| crystal | case | functional | remark | result |
|---|---|---|---|---|
| SiPh(OMe)3 adsorbed on α-cristobalite SiO2(101) with 2.4 OSiMe3 and 2.4 OH per nm² | molecular adsorbate, areal density 0.61 nm⁻² | r2SCAN+rVV10 | not checked against measurements; one of several forms of this termination | electronic adsorption energy ΔE_ads, exothermic negative -0.86 eV |
| AlI adsorbed on Mo(321) | - | RPBE//rev-vdW-DF2 | the same calculation in rev-vdW-DF2 missed its lab check | adsorbate binding energy (negative = attractive) -3.41 eV; ΔEf (vs. Al(s), HI(g), H2(g)) -3.00 eV |